Computed values

With rev-vdW-DF2, we obtain for BiNSe2F6 (space group Cmmm, orthorhombic) (remark: doubtful: two programs disagree under rev-vdW-DF2) a reciprocal of the direction-averaged inverse hole effective mass of 0.464 m_e.